atomic N adsorbed on Ru(0001) precovered with 1.3 cod per nm², 1.59 nm² cell, cod: 1,5-cyclooctadiene | RPBE//rev-vdW-DF2 (remark: the same calculation in rev-vdW-DF2 missed its lab check on clean surfaces; the clean surface's cell may differ in width) | E_ads − E_ads(clean surface), positive if weaker 0.06 eV